DFT results

Q: What does r²SCAN give for Ba2Cu2Cr2Te5S (Pm) (remark: doubtful: the cell and its end members may not have kept one structure)?
A: The energy of mixing from BaCuCrTe3 and BaCuCrS3 in the P21/m structure is 24.97 meV/atom.

Task: estimate the HSE06 result for Ba2Cu2Cr2TeS5 (Pm) (remark: doubtful: it includes the strain energy of another functional's geometry).
Answer: energy of mixing from BaCuCrTe3 and BaCuCrS3 in the P21/m structure 46.32 meV/atom